Simulation summary

bare TiO$_2$ rutile (110) surface, surface O atom (bonded to 2 Ti, and to Mo of the adsorbate; 0.1 Å above the adsorbate-free surface's top heavy atom) beside reacted MoO2Cl2 (split into ClMoO2 (on O and Ti) and Cl (on Ti)), 0.87 nm⁻² coverage; r2SCAN+rVV10 (remark: other products may be lower); shortest bond length O-Ti: 2.18 Å; longest bond length O-Ti: 2.19 Å; bond length O-Mo (to the adsorbate): 1.81 Å